DFT (LDA) run on SnSi3C2Ge2 (space group P3m1, no. 156), Ga(Sn) center, 1 in every 4 substituted finished: DOS within ~0.4 eV of E_F = 0.111 states/eV per atom
DFT-PBEsol run on Y3ScCu4 (space group Im-3m, no. 229) finished: volume per atom = 19.2 Å3/atom
DFT (LDA) run on CdHgS2 (space group Pmn21), (100) surface, 8.3 Å film finished: ionization potential = 6.01 eV
AM05 run on ordered Ge0.25Si0.75 (space group Cm, no. 8), V(Si)^0 center (site 1 of 9), supercell of 36 atoms (remark: doubtful) finished: total spin moment m_s of the cell = 0.446 μ_B, max. atomic spin moment m_s = 0.214 μ_B
PBE+rVV10L run on ordered Bi2Te0.5S2.5, two-dimensional (2D) nanosheet (remark: doubtful: it includes the strain energy of another functional's geometry) finished: enthalpy of formation = -0.30 eV/atom
DFT-r2SCAN run on InGa3P4 (space group P3m1), (11-20) surface, 4.0 Å film (remark: doubtful: it includes the strain energy of another functional's geometry) finished: specific surface energy = 0.58 J m⁻²
DFT-r2SCAN run on PtAgCuZn(110) (space group Pmm2, no. 25), d_slab = 11.2 Å (remark: doubtful: the k-mesh, or the interpolation on it, may be too coarse) finished: E_vac − E_F = 4.86 eV
rVV10 run on GeCr2SiSe6 (space group R3, no. 146), two-dimensional (2D) nanosheet, 1 layer thick finished: EA = 4.88 eV